## In5AlP5As (P3m1)
r2SCAN results
mean atomic volume: 25.2 A^3/atom

## tetragonal Ba3ZnN2O (P4/mmm, no. 123)
SevenNet-l3i5 (machine-learned potential) results
mean atomic volume: 22.8 A^3/atom

## tetragonal AuAg8 (I4/mmm, no. 139), (001)-plane biaxial strain: +1%
EAM (force field) results
mean atomic volume: 17.1 A^3/atom

## hexagonal BaPt3Cu2 (P6/mmm, no. 191), uniaxially strained by +1.2% along [0001]
HSE06 results
mean atomic volume: 18.3 A^3/atom